Simulation summary

According to r²SCAN, tetragonal Ga4PdNi3La2 (P-4m2) has an interband ε2 (0.5 eV) of 93, an interband ε2 (0.75 eV) of 55, an interband ε2 (1 eV) of 35, an interband ε2 (1.25 eV) of 22, an interband ε2 (1.5 eV) of 17 and an interband ε2 (2 eV) of 16.
According to r²SCAN, tetragonal IrRh4Ti5 (P4/mmm) has an interband ε2 (3 eV) of 22 and an interband ε2 (5 eV) of 13.
According to r²SCAN, cubic Ir7Mg4Ge6 (Im-3m) has an interband ε2 (3 eV) of 17 and an interband ε2 (5 eV) of 8.1.
According to r²SCAN, tetragonal ZnFe7 (I4/mmm) has an interband ε2 (3 eV) of 17 and an interband ε2 (5 eV) of 5.4.
At the r²SCAN level, CuAl (Pmmn) shows an interband ε2 (3 eV) of 18 and an interband ε2 (5 eV) of 7.0.
At the r²SCAN+rVV10 level, monoclinic HfThSr2P4 (P2/m) shows an interband ε2 (3 eV) of 6.4 and an interband ε2 (5 eV) of 8.3.
At the r²SCAN level, hexagonal RhLaAs (P63/mmc) shows an interband ε2 (3 eV) of 12 and an interband ε2 (5 eV) of 7.9.
According to r²SCAN, Mg5CuGa4 (P4/mmm) has an interband ε2 (0.5 eV) of 107, an interband ε2 (0.75 eV) of 61, an interband ε2 (1 eV) of 49, an interband ε2 (1.25 eV) of 21, an interband ε2 (1.5 eV) of 13 and an interband ε2 (2 eV) of 9.9.
According to r²SCAN, Ni2Ru4Pt3 (C2/m) has an interband ε2 (0.5 eV) of 187, an interband ε2 (0.75 eV) of 146, an interband ε2 (1 eV) of 122, an interband ε2 (1.25 eV) of 96, an interband ε2 (1.5 eV) of 75 and an interband ε2 (2 eV) of 40.
At the r²SCAN level, orthorhombic Pd4Y3Ca3 (Amm2) shows an interband ε2 (0.5 eV) of 85, an interband ε2 (0.75 eV) of 49, an interband ε2 (1 eV) of 39, an interband ε2 (1.25 eV) of 29, an interband ε2 (1.5 eV) of 19 and an interband ε2 (2 eV) of 13.
At the r²SCAN+rVV10 level, tetragonal Ag3ScSr2Sb4 (P-4m2) shows an interband ε2 (0.5 eV) of 12, an interband ε2 (0.75 eV) of 4.9, an interband ε2 (1 eV) of 4.5, an interband ε2 (1.25 eV) of 5.4, an interband ε2 (1.5 eV) of 7.0 and an interband ε2 (2 eV) of 11.
At the r²SCAN level, Hf3Ni2Cu3 (P-62m) shows an interband ε2 (3 eV) of 16 and an interband ε2 (5 eV) of 8.4.
At the r²SCAN level, La3Pt6Zn2 (Im-3m) shows an interband ε2 (3 eV) of 14 and an interband ε2 (5 eV) of 8.9.
According to r²SCAN, tetragonal Zn5LaCa4 (P4/mmm) has an interband ε2 (0.5 eV) of 89, an interband ε2 (0.75 eV) of 43, an interband ε2 (1 eV) of 21, an interband ε2 (1.25 eV) of 15, an interband ε2 (1.5 eV) of 13 and an interband ε2 (2 eV) of 11.
At the r²SCAN level, orthorhombic RhNiGe2 (Pmc21) shows an interband ε2 (0.5 eV) of 25, an interband ε2 (0.75 eV) of 18, an interband ε2 (1 eV) of 22, an interband ε2 (1.25 eV) of 25, an interband ε2 (1.5 eV) of 26 and an interband ε2 (2 eV) of 22.
At the r²SCAN level, cubic InAuCuTi (F-43m) shows an interband ε2 (3 eV) of 24 and an interband ε2 (5 eV) of 8.6.
At the r²SCAN level, Ca4Pt2Au (R-3m) shows an interband ε2 (0.5 eV) of 46, an interband ε2 (0.75 eV) of 62, an interband ε2 (1 eV) of 39, an interband ε2 (1.25 eV) of 21, an interband ε2 (1.5 eV) of 14 and an interband ε2 (2 eV) of 8.5.
At the r²SCAN level, LaMgAgAu (F-43m) shows an interband ε2 (0.5 eV) of 40, an interband ε2 (0.75 eV) of 32, an interband ε2 (1 eV) of 27, an interband ε2 (1.25 eV) of 23, an interband ε2 (1.5 eV) of 22 and an interband ε2 (2 eV) of 8.4.
According to r²SCAN, LiCu2Se2 (P-3m1) has an interband ε2 (3 eV) of 1.1 and an interband ε2 (5 eV) of 6.0.
According to r²SCAN, hexagonal Ga3RuSr2 (P63/mmc) has an interband ε2 (0.5 eV) of 58, an interband ε2 (0.75 eV) of 39, an interband ε2 (1 eV) of 19, an interband ε2 (1.25 eV) of 19, an interband ε2 (1.5 eV) of 18 and an interband ε2 (2 eV) of 22.
According to r²SCAN, SrIrZnSn2 (P4/nmm) has an interband ε2 (0.5 eV) of 54, an interband ε2 (0.75 eV) of 29, an interband ε2 (1 eV) of 24, an interband ε2 (1.25 eV) of 20, an interband ε2 (1.5 eV) of 16 and an interband ε2 (2 eV) of 21.
At the r²SCAN level, tetragonal AuAg2Ca3 (P4/mmm) shows an interband ε2 (0.5 eV) of 10, an interband ε2 (0.75 eV) of 4.2, an interband ε2 (1 eV) of 3.3, an interband ε2 (1.25 eV) of 3.6, an interband ε2 (1.5 eV) of 6.1 and an interband ε2 (2 eV) of 6.7.
At the r²SCAN level, monoclinic Zn8Ir3 (C2/m) shows an interband ε2 (0.5 eV) of 43, an interband ε2 (0.75 eV) of 27, an interband ε2 (1 eV) of 22, an interband ε2 (1.25 eV) of 21, an interband ε2 (1.5 eV) of 18 and an interband ε2 (2 eV) of 18.
At the r²SCAN level, Sr2Pd2GaAl (Ibam) shows an interband ε2 (3 eV) of 5.8 and an interband ε2 (5 eV) of 2.9.
At the r²SCAN level, hexagonal ZnTi6Te2 (P-62m) shows an interband ε2 (3 eV) of 13 and an interband ε2 (5 eV) of 8.3.
According to r²SCAN, tetragonal ordered Hf0.25Zr0.75Rh (P4/mmm) has an interband ε2 (3 eV) of 10 and an interband ε2 (5 eV) of 13.
According to r²SCAN, monoclinic GaNiSc4 (P21/m) has an interband ε2 (0.5 eV) of 52, an interband ε2 (0.75 eV) of 40, an interband ε2 (1 eV) of 36, an interband ε2 (1.25 eV) of 29, an interband ε2 (1.5 eV) of 24 and an interband ε2 (2 eV) of 17.
According to r²SCAN, orthorhombic Co5Ca2B4 (Fmmm) has an interband ε2 (0.5 eV) of 31, an interband ε2 (0.75 eV) of 28, an interband ε2 (1 eV) of 26, an interband ε2 (1.25 eV) of 36, an interband ε2 (1.5 eV) of 24 and an interband ε2 (2 eV) of 16.
According to r²SCAN+rVV10, Y2PdSb2 (P63mc) has an interband ε2 (3 eV) of 9.9 and an interband ε2 (5 eV) of 9.7.
According to r²SCAN, cubic ZnCuNiHf (F-43m) has an interband ε2 (3 eV) of 8.7 and an interband ε2 (5 eV) of 14.
At the r²SCAN level, rhombohedral Ni6Nb3Ta4 (R-3m) shows an interband ε2 (3 eV) of 20 and an interband ε2 (5 eV) of 12.
At the r²SCAN level, SrAgGa (P-6m2) shows an interband ε2 (0.5 eV) of 31, an interband ε2 (0.75 eV) of 11, an interband ε2 (1 eV) of 17, an interband ε2 (1.25 eV) of 30, an interband ε2 (1.5 eV) of 16 and an interband ε2 (2 eV) of 6.6.